[DFT-r2SCAN] HfWV2Si4 (Pmm2): lowest zone-centre optic mode frequency (negative when imaginary) = 76.91 1/cm
[r2SCAN+D3(BJ)] C22H18O2 (P-1), at 1 GPa: lowest zone-centre optic mode frequency (negative when imaginary) = 49.22 1/cm
[PET-OMat-S (machine-learned potential)] Ba2NiP2 (I4/mmm): lowest zone-centre optic mode frequency (negative when imaginary) = 41.80 1/cm
[MACE-MPA-0 (machine-learned potential)] Mo5Ta2 (C2/m): lowest zone-centre optic mode frequency (negative when imaginary) = 107.3 1/cm
[HSE12] AuPd3Y2 (P4mm): lowest zone-centre optic mode frequency (negative when imaginary) = 54.25 1/cm
[DFT-PBEsol] BiNaSbZn (I4/mmm): lowest zone-centre optic mode frequency (negative when imaginary) = -40.71 1/cm
[SevenNet-0 (machine-learned potential)] C2Cr3Hf4N5 (R3m): lowest zone-centre optic mode frequency (negative when imaginary) = -50.71 1/cm
[PET-OMAD-S (machine-learned potential)] AgLi3Se8Y4 (P-3m1): lowest zone-centre optic mode frequency (negative when imaginary) = 42.35 1/cm
[DFT-PBEsol] scheelite-type CaMoO4, +2% (001) biaxial strain: lowest zone-centre optic mode frequency (negative when imaginary) = 112.6 1/cm, ⟨ε∞⟩ = 4.013, zero-frequency electronic refractive index (directional average) = 2.003, optical anisotropy Δn (ne − no) = 0.007; vs measured: unstrained CaMoO4 (powellite, I41/a): size of the birefringence 0.011 (at 589 nm); unstrained CaMoO4 (powellite, tetragonal, I41/a): refractive index 1.974 (at 589 nm)
[MACE-MPA-0 (machine-learned potential)] Ca3InNSb2 (Immm): lowest zone-centre optic mode frequency (negative when imaginary) = 39.23 1/cm
[PET-OMat-S (machine-learned potential)] CdHgSeTe (R3m): lowest zone-centre optic mode frequency (negative when imaginary) = 22.03 1/cm
[PET-OMat-S (machine-learned potential)] MgSe3Sn2 (Immm): lowest zone-centre optic mode frequency (negative when imaginary) = -33.21 1/cm
[PET-OMat-S (machine-learned potential)] Bi3Hg4K (P4/mmm): lowest zone-centre optic mode frequency (negative when imaginary) = 13.53 1/cm
[DFT-PBEsol] β-BBO (B2BaO4): lowest zone-centre optic mode frequency (negative when imaginary) = 54.02 1/cm, ⟨ε∞⟩ = 2.877, zero-frequency electronic refractive index (directional average) = 1.696, optical anisotropy Δn (ne − no) = -0.134; vs measured: refractive index 1.67 (single crystal), size of the birefringence 0.1127 (β, at 1064 nm)
[CHGNet 0.3.0 (machine-learned potential)] Al2O5Sr2 (P4/mmm): lowest zone-centre optic mode frequency (negative when imaginary) = 87.88 1/cm
[rVV10] C2H4Sb4 (Cc): lowest zone-centre optic mode frequency (negative when imaginary) = 20.81 1/cm